Calculated properties

crystal & space group & system & method & result \\
\hline
Sn4SSeTe2 & Pm & - & r2SCAN+rVV10 & average volume per atom 29 Å³/atom \\
HgZnSe2 & Pmc21 & on the lattice of HgCdSe2 & PBEsol & min. optical phonon freq. at Γ (imag. as negative) 27.89 cm-1 \\
MgAgKSeS & P-1 & - & PBEsol & Voigt–Reuss–Hill shear modulus 6.87 GPa; modulus of elasticity (Hill average) 18.36 GPa; Poisson's ratio (Voigt–Reuss–Hill average) 0.337; longitudinal sound speed in the polycrystalline material 2.771 km s⁻¹; vt (polycrystal) 1.375 km s⁻¹ \\
AlB2N2P & I-4m2 & [110] axis strained uniaxially by -3% & sX-LDA & calculated band gap 1.6 eV \\